Simulation summary

| Crystal | Symmetry | System | Functional | Remark | Result |
|---|---|---|---|---|---|
| IrRh4Zr | P4/mmm | (113) slab | r²SCAN | - | surface energy γ 2.27 J/m^2 |
| Mo7Si3 | I4/mmm | - | r²SCAN | - | computed electronic band gap 0.00 eV |
| Fe3Ca3As5P | P-1 | - | r²SCAN | - | computed electronic band gap 0.00 eV |
| La4Y4Sc7AlO24 | P1 | - | r²SCAN | - | net magnetization 0.00 μB per atom |
| YMg2O6P | P-1 | - | r2SCAN+rVV10 | - | formation enthalpy -3.15 eV atom⁻¹ |
| Ni2TlTe3 | P-3m1 | - | r2SCAN+rVV10 | - | volume 23.8 Å3/atom |
| InRuCaGe2 | P4/nmm | treated as non-magnetic | r²SCAN | - | volume 20.9 Å3/atom |
| AlCo4 | I4/m | - | r²SCAN | - | net magnetization 1.30 μB per atom |
| wurtsalt ZrZnN2 | - | - | r²SCAN | - | net magnetization 0.00 μB per atom |
| CrTiB4 | P6/mmm | treated as non-magnetic | r²SCAN | - | density 4.99 g/cc; cohesion energy 6.13 eV atom⁻¹; total DOS at the Fermi energy 0.498 per eV per atom |
| Tl6Si2O7 | P-3 | - | HSE06, on r2SCAN's cells | - | HSE06 bandgap deformation potential dE_g/dlnV 6.12 eV; pressure derivative of the energy gap calculated with HSE06 -278 meV per GPa |
| Ga2RuTi3Ge3 | P2_1 | - | r²SCAN | the magnetic order is undecided | net magnetization 0.04 μB per atom |
| MnGeTeO6 | P321 | - | r2SCAN+U+rVV10 | - | formation enthalpy -1.67 eV atom⁻¹ |
| BiCdNa2KO | Cmcm | (010) slab | r2SCAN+rVV10 | - | surface energy γ 0.32 J/m^2 |
| SnMo2O6 | Pbcn | - | r2SCAN+U+rVV10 | - | formation enthalpy -1.99 eV atom⁻¹ |
| Sc2ZrO5 | P31m | - | r²SCAN | - | formation enthalpy -3.75 eV atom⁻¹ |
| ZnAl2SiO6 | P-31m | - | r²SCAN | - | volume 10.0 Å3/atom |
| Pd5V | P4/mmm | double counting: fixed, bands: pbesol, kelvin: 600 | PBEsol+DMFT at 600 K with a fixed double counting, paramagnetic | - | DMFT gap in the paramagnetic phase 0.0 eV; DFT+DMFT mass enhancement factor 1.50; DMFT Sommerfeld coefficient per mole of formula units 12.9 mJ/(mol K²); largest screened local moment along one axis from paramagnetic DMFT 0.87 μ_B; largest equal-time local moment ⟨m_z²⟩^(1/2) from dynamical mean-field theory (DMFT) 2.09 μ_B |
| Tc3Re | Pm-3n | - | PBEsol | - | volume 14.4 Å3/atom |
| Ba5C2F2 | C2/m | - | r²SCAN | the magnetic order is undecided | maximum atomic magnetic moment μ_max 0.23 μ_B; magnetization 0.00 T; unsigned degree of spin polarisation at EF 0.00 %; FM stabilisation energy against the most favourable competing order -2 meV per magnetic atom |
| Sn2RhRu3Fe2 | Amm2 | - | r²SCAN | - | maximum atomic magnetic moment μ_max 3.09 μ_B; magnetization 0.98 T; unsigned degree of spin polarisation at EF 40 %; FM stabilisation energy against the most favourable competing order 20 meV per magnetic atom |
| (NO2)Zr2(PO4)F6 | I41md | start: HSE06 | GW (G0W0 from HSE06) | - | computed electronic band gap 8.12 eV |
| Sr2TeO5 | Pnma | - | r²SCAN | - | volume 14.8 Å3/atom |
| Rh2SrO4 | I4_1/amd | treated as non-magnetic | r²SCAN | - | volume 12.7 Å3/atom |